Relaxed structures from a DFT study of atomic I adsorbed on Al-terminated RuAl(100) precovered with 13.0 O per nm²

They can include metastable forms and reference structures, such as a clean host or a free molecule. Learned potentials proposed many of the starting structures, and made any amorphous part.

A slab (Al48IO14Ru36), relaxed in rev-vdW-DF2 with the first 48 atoms held:
99
Lattice="10.7907 0 0 -4.1503 9.9606 0 0 0 25" pbc="T T F"
Al 0 0 6
Al 4.15 0.83 6
Al 8.3 1.66 6
Al 1.66 2.49 6
Al 5.81 3.32 6
Al -0.83 4.15 6
Al 3.32 4.98 6
Al 7.471 5.81 6
Al 0.83 6.64 6
Al 4.98 7.471 6
Al -1.66 8.3 6
Al 2.49 9.131 6
Ru 2.075 0.415 7.496
Ru 6.225 1.245 7.496
Ru -0.415 2.075 7.496
Ru 3.735 2.905 7.496
Ru 7.886 3.735 7.496
Ru 1.245 4.565 7.496
Ru 5.395 5.395 7.496
Ru -1.245 6.225 7.496
Ru 2.905 7.056 7.496
Ru 7.055 7.886 7.496
Ru 0.415 8.716 7.496
Ru 4.565 9.546 7.496
Al 0 0 8.993
Al 4.15 0.83 8.993
Al 8.3 1.66 8.993
Al 1.66 2.49 8.993
Al 5.81 3.32 8.993
Al -0.83 4.15 8.993
Al 3.32 4.98 8.993
Al 7.471 5.81 8.993
Al 0.83 6.64 8.993
Al 4.98 7.471 8.993
Al -1.66 8.3 8.993
Al 2.49 9.131 8.993
Ru 2.075 0.415 10.489
Ru 6.225 1.245 10.489
Ru -0.415 2.075 10.489
Ru 3.735 2.905 10.489
Ru 7.886 3.735 10.489
Ru 1.245 4.565 10.489
Ru 5.395 5.395 10.489
Ru -1.245 6.225 10.489
Ru 2.905 7.056 10.489
Ru 7.055 7.886 10.489
Ru 0.415 8.716 10.489
Ru 4.565 9.546 10.489
Al 5.811 3.304 11.929
Al -0.848 4.153 11.897
Al 7.417 5.826 11.936
Al 0 0.055 11.961
Al 4.164 0.814 12.018
Al 8.276 1.643 11.955
Al 1.684 2.517 12.011
Al 3.27 4.957 11.975
Al 0.849 6.659 11.975
Al 4.962 7.454 11.969
Al -1.623 8.354 11.976
Al 2.508 9.091 12.007
Ru 7.864 3.782 13.349
Ru -1.285 6.217 13.321
Ru 7.076 7.917 13.323
Ru 6.269 1.242 13.438
Ru -0.497 2.145 13.398
Ru 1.127 4.56 13.446
Ru 5.358 5.379 13.433
Ru 4.607 9.538 13.416
Ru 2.057 0.466 13.456
Ru 3.847 2.916 13.453
Ru 2.947 6.97 13.487
Ru 0.452 8.687 13.46
Al -1.552 8.134 15.015
Al 6.167 3.181 15.119
Al 0.901 6.575 15.12
Al -4.069 9.808 15.055
Al 8.443 1.432 15.185
O 4.709 4.158 15.219
Al -1.481 4.5 15.344
Al 3.005 4.66 15.266
Al 7.111 6.257 15.307
Al 0.726 2.954 15.625
O 7.458 4.367 15.639
O -1.822 6.308 15.55
O -3.299 8.254 15.576
O 1.218 1.122 15.711
O 6.71 1.571 15.741
Al 3.024 1.664 15.663
O 0.32 4.837 15.671
O 2.669 6.404 15.686
O 0.178 8.178 15.685
O 5.006 9.752 15.699
O -1.105 2.705 15.832
Al 3.794 8.145 15.78
Al 1.302 9.835 16.008
O 2.375 3.285 16.287
O 4.162 0.84 16.612
O 2.598 8.957 16.686
I 5.432 6.694 17.429

A slab (Al48IO14Ru36), relaxed in rev-vdW-DF2 with the first 48 atoms held:
99
Lattice="10.7907 0 0 -4.1503 9.9606 0 0 0 25" pbc="T T F"
Al 0 0 6
Al 4.15 0.83 6
Al 8.3 1.66 6
Al 1.66 2.49 6
Al 5.81 3.32 6
Al -0.83 4.15 6
Al 3.32 4.98 6
Al 7.471 5.81 6
Al 0.83 6.64 6
Al 4.98 7.471 6
Al -1.66 8.3 6
Al 2.49 9.131 6
Ru 2.075 0.415 7.496
Ru 6.225 1.245 7.496
Ru -0.415 2.075 7.496
Ru 3.735 2.905 7.496
Ru 7.886 3.735 7.496
Ru 1.245 4.565 7.496
Ru 5.395 5.395 7.496
Ru -1.245 6.225 7.496
Ru 2.905 7.056 7.496
Ru 7.055 7.886 7.496
Ru 0.415 8.716 7.496
Ru 4.565 9.546 7.496
Al 0 0 8.993
Al 4.15 0.83 8.993
Al 8.3 1.66 8.993
Al 1.66 2.49 8.993
Al 5.81 3.32 8.993
Al -0.83 4.15 8.993
Al 3.32 4.98 8.993
Al 7.471 5.81 8.993
Al 0.83 6.64 8.993
Al 4.98 7.471 8.993
Al -1.66 8.3 8.993
Al 2.49 9.131 8.993
Ru 2.075 0.415 10.489
Ru 6.225 1.245 10.489
Ru -0.415 2.075 10.489
Ru 3.735 2.905 10.489
Ru 7.886 3.735 10.489
Ru 1.245 4.565 10.489
Ru 5.395 5.395 10.489
Ru -1.245 6.225 10.489
Ru 2.905 7.056 10.489
Ru 7.055 7.886 10.489
Ru 0.415 8.716 10.489
Ru 4.565 9.546 10.489
Al 7.454 5.787 11.838
Al 10.768 0.001 11.947
Al 8.286 1.658 11.942
Al -0.807 4.175 11.941
Al 0.839 6.679 11.931
Al -1.653 8.402 11.89
Al 3.38 4.927 12.01
Al 4.949 7.443 11.958
Al 2.499 9.058 11.959
Al 4.143 0.859 12.051
Al 1.658 2.503 12.078
Al 5.845 3.271 12.065
Ru -1.397 6.412 13.281
Ru 6.344 1.11 13.413
Ru -0.539 2.058 13.41
Ru 8.031 3.83 13.428
Ru 1.197 4.717 13.416
Ru 5.587 5.448 13.424
Ru 7.086 7.809 13.378
Ru 0.419 8.688 13.396
Ru 4.548 9.451 13.412
Ru 1.961 0.343 13.456
Ru 3.762 2.915 13.488
Ru 2.928 6.934 13.545
O 5.762 8.5 15.04
Al 10.581 0.205 15.099
Al 0.31 6.647 15.069
Al 2.474 8.835 15.162
Al 8.056 5.758 15.321
Al 7.852 2.315 15.5
Al 4.726 6.988 15.499
O 6.765 0.649 15.605
Al -0.232 3.475 15.572
Al -1.047 8.951 15.571
Al 2.442 1.606 15.688
Al 5.165 1.577 15.703
O 9.649 1.711 15.738
O 3.823 2.975 15.685
Al 5.23 4.302 15.71
Al 2.433 4.365 15.711
O 0.773 8.287 15.685
O 1.472 0.006 15.756
O 8.763 4.093 15.762
O 6.291 5.836 15.776
O -1.495 7.088 15.758
O 0.741 5.13 15.863
O 3.831 5.404 16.202
O 3.806 0.566 16.326
O 1.384 2.882 16.303
O 6.267 2.947 16.297
I 3.843 8.349 17.694

A slab (Al48O14Ru36), relaxed in rev-vdW-DF2 with the first 48 atoms held:
98
Lattice="10.7907 0 0 -4.1503 9.9606 0 0 0 25" pbc="T T F"
Al 0 0 6
Al 4.15 0.83 6
Al 8.3 1.66 6
Al 1.66 2.49 6
Al 5.81 3.32 6
Al -0.83 4.15 6
Al 3.32 4.98 6
Al 7.471 5.81 6
Al 0.83 6.64 6
Al 4.98 7.471 6
Al -1.66 8.3 6
Al 2.49 9.131 6
Ru 2.075 0.415 7.496
Ru 6.225 1.245 7.496
Ru -0.415 2.075 7.496
Ru 3.735 2.905 7.496
Ru 7.886 3.735 7.496
Ru 1.245 4.565 7.496
Ru 5.395 5.395 7.496
Ru -1.245 6.225 7.496
Ru 2.905 7.056 7.496
Ru 7.055 7.886 7.496
Ru 0.415 8.716 7.496
Ru 4.565 9.546 7.496
Al 0 0 8.993
Al 4.15 0.83 8.993
Al 8.3 1.66 8.993
Al 1.66 2.49 8.993
Al 5.81 3.32 8.993
Al -0.83 4.15 8.993
Al 3.32 4.98 8.993
Al 7.471 5.81 8.993
Al 0.83 6.64 8.993
Al 4.98 7.471 8.993
Al -1.66 8.3 8.993
Al 2.49 9.131 8.993
Ru 2.075 0.415 10.489
Ru 6.225 1.245 10.489
Ru -0.415 2.075 10.489
Ru 3.735 2.905 10.489
Ru 7.886 3.735 10.489
Ru 1.245 4.565 10.489
Ru 5.395 5.395 10.489
Ru -1.245 6.225 10.489
Ru 2.905 7.056 10.489
Ru 7.055 7.886 10.489
Ru 0.415 8.716 10.489
Ru 4.565 9.546 10.489
Al 7.487 5.8 11.845
Al 10.759 0.007 11.918
Al 0.841 6.659 11.93
Al 4.944 7.439 11.932
Al -1.675 8.374 11.888
Al 8.297 1.643 11.953
Al -0.805 4.165 11.956
Al 3.375 4.946 12.02
Al 2.515 9.093 11.957
Al 4.131 0.888 12.064
Al 1.658 2.497 12.082
Al 5.84 3.282 12.051
Ru -1.352 6.407 13.309
Ru 7.018 7.846 13.348
Ru 0.402 8.707 13.344
Ru 1.931 0.317 13.445
Ru 6.341 1.153 13.439
Ru -0.535 2.025 13.437
Ru 8.026 3.815 13.429
Ru 1.198 4.684 13.421
Ru 5.623 5.461 13.418
Ru 4.613 9.411 13.416
Ru 3.759 2.952 13.499
Ru 2.912 6.991 13.506
Al 0.446 6.693 15.011
Al 2.406 8.945 14.951
Al 10.479 0.127 15.232
Al 8.092 5.751 15.298
Al 4.709 6.987 15.348
Al 7.866 2.323 15.518
Al -1.042 8.974 15.532
Al 2.412 1.632 15.625
Al -0.207 3.499 15.564
O 5.374 8.639 15.613
O 6.769 0.655 15.687
Al 5.167 1.621 15.727
O 3.851 3.058 15.698
Al 2.476 4.424 15.731
O 6.341 5.875 15.748
O -1.463 7.094 15.657
O 0.775 8.351 15.675
O -2.711 9.959 15.73
O 9.664 1.733 15.762
O 8.788 4.102 15.765
Al 5.266 4.357 15.752
O 0.775 5.169 15.856
O 3.775 0.617 16.292
O 1.404 2.917 16.302
O 6.288 2.982 16.323
O 3.88 5.5 16.272
